DFT results

Calculations on the (100) face of NbSiAs [P4/nmm] (5.3 Å thick film) with DFT (PBE) yield a D(E) averaged from about 0.2 eV below to about 0.2 eV above E_F of 0.868 states/eV per atom.
Calculations on a (10-10) film of PtCuSn2 (thickness of about 11 Å, with substitution of the outermost Sn by Pb) with DFT (PBE) yield a D(E) averaged from about 0.2 eV below to about 0.2 eV above E_F of 0.461 states/eV per atom.
With r2SCAN meta-GGA, we obtain for the (111) face of simple cubic Ge [Pm-3m] (6.2 Å thick film) (remark: doubtful: this method may have relaxed the cell to another structure than the given one) a D(E) averaged from about 0.2 eV below to about 0.2 eV above E_F of 0.253 states/eV per atom.
Calculations on the (10-11) face of AuAg2 [P-3m1] (12.0 Å thick film) with DFT (PBEsol) yield a D(E) averaged from about 0.2 eV below to about 0.2 eV above E_F of 0.277 states/eV per atom.